According to PBEsol on HSE06 geometries, the Ti_La defect in hexagonal La2O3 (space group P-3m1) (charge 0, spin 1/2, about Cs symmetry, nucleus: La with 7 O at 2.34 to 2.73 Å, 3.42 Å from the atom with the most spin, mean of 2 alike) has a spin density integrated over the atom's Voronoi cell of 0.008 electrons. According to DFT-HSE06, the Ru_Ge defect in diamond-cubic Ge (at the measured lattice, charge -1, spin 1/2, about C3v symmetry, nucleus: Ge with 4 Ge at 2.44 to 2.45 Å, 6.1 Å from the atom with the most spin, mean of 3 alike) (remark: sensitive to the k-mesh) has a spin density integrated over the atom's Voronoi cell of 0.015 electrons, a s contribution to the site's PAW-sphere spin magnetisation of 0.006 electrons and a l = 1 component of the spin population in the atom's PAW sphere of 0.004 electrons. According to PBEsol on HSE06 geometries, Au on Si's site next to interstitial vanadium (V, which isn't a vacancy) in diamond cubic Si (space group Fd-3m) (charge +1, spin 1/2, about C2v symmetry, nucleus: V with 9 Si at 2.43 to 2.77 Å and 1 Au at 2.75 Å, part of the defect and with the most spin) (remark: the ground state is unsure; may be spin-contaminated) has a spin density integrated over the atom's Voronoi cell of 1.120 electrons. According to DFT-HSE06, La on Hf's site next to P on Si's site in HfSiO4 (space group I41/amd) (charge -1, spin 1/2, about C1 symmetry, nucleus: Si with 4 O at 1.62 to 1.63 Å, 3.29 Å from the atom with the most spin) (remark: this charge is never the stable one) has a spin density integrated over the atom's Voronoi cell of 0.009 electrons and a d-projected spin magnetization within the atom's PAW sphere of 0.001 electrons.